Simulation summary

| formula | space group | system | functional | electron effective mass [m0] |
|---|---|---|---|---|
| Cd₃Zn₂S₃Se₂ | Cm | uniaxially strained by +0.75% along [001] | PBEsol | 0.10 |